Computed values

- HfO$_2$, tetragonal, S.G. P42/nmc, 6.25% of cation sites occupied by Si, epitaxially strained to the (111) plane of the polar phase at 0% biaxial strain, in its own lowest-energy orientation, single Hf$_{30}$Si$_2$O$_{64}$ SQS: r2SCAN (remark: not checked against measurements; the tetragonal cell is distorted, and is tetragonal only on average) calculated band gap (counting any defect levels) 5.12 eV
- (010)-oriented 180° domain boundary in polar orthorhombic ZrO$_2$, space group Pca2_1, with the tetragonal pattern reversed and the polar layers in register, which is locally Pbca, strained across the polar axis by 0% along a and +1.5% along b: r2SCAN+rVV10 (remark: not checked against measurements) calculated band gap (of a single domain, on the supercell's k-mesh) 4.39 eV, calculated band gap (with the walls, on the supercell's k-mesh) 4.27 eV, valence band edge relative to a single domain's -0.01 eV, conduction band edge relative to a single domain's -0.12 eV
- wurtzite-type GaN containing Zr at 6.25% of cation sites and charge-balancing cation vacancies at 2.08% of cation sites, 0 GPa, Ga$_{44}$Zr$_3$N$_{48}$ quasirandom supercell, single configuration: r2SCAN (remark: the same calculation in HSE06 missed its lab check) calculated band gap (counting any defect levels) 1.36 eV
- perovskite SrTiO$_3$:Zr (1 Zr_Ti per 4 f.u.), fully relaxed, space group P1: HSE06 on r2SCAN+rVV10 geometries (remark: not checked against measurements; its symmetry isn't settled) calculated band gap 3.69 eV